DFT results

CdHgMgS3 (P3m1), Al_Cd (site 1 of 2), 1 out of 8; BLYP; computed max. energy gap near EF 0.498 eV; computed energy gap between occupied and unoccupied states 0.000 eV
WCl3Br (C2/m), I substituting for Cl (2-fold site), 2.78% I; evGW0@r2SCAN; computed max. energy gap near EF 1.484 eV; computed energy gap between occupied and unoccupied states 1.484 eV
CaH2O2 (P-3m1); DD-r2SCANH; computed max. energy gap near EF 8.342 eV; computed energy gap between occupied and unoccupied states 8.342 eV
Ge3Si3N8 (P-6), neutral F interstitial, 28-atom cell; PBEsol; computed max. energy gap near EF 3.111 eV; computed energy gap between occupied and unoccupied states 0.000 eV